{"formula": "Ti(OMe)4 adsorbed on bare NiAl(110)", "case": "non-dissociative adsorption, θ = 1.08 nm⁻²", "xc": "vdW-DF2", "shortest bond from adsorbate Ti to surface Ni [Å]": 2.36}